Computed values

| compound | system | functional | remark | EB(Zr 3d5/2) (adsorbate-free surface E_vac = 0, calibrated to one experimental line) [eV] |
|---|---|---|---|---|
| hydroxylated (1̄11) face of monoclinic-phase ZrO₂ bearing 4.5 bridging OH groups per square nanometer | surface Zr atom (bonded to 6 O, and to F of the adsorbate; 1.5 Å below the adsorbate-free surface's top heavy atom) beside reacted XeF2 (split into Xe (with no bond to the surface) and 2 × F (on Zr)), coverage 0.75 per nm² | PBEsol ΔSCF on r²SCAN+rVV10 geometries | its lab check passed, but had no case like this; its calibration, in a metal, may not carry over; other products may be lower; less sure for a transition metal in a compound | 185.66 |